DFT results

r2SCAN with HSE06 band edges run on wurtzite BeSe [P63mc], Vac(Be), in the growth that favours it most (remark: further charges may be stable) finished: defect formation energy E^f for a mid-gap Fermi level = -0.03 eV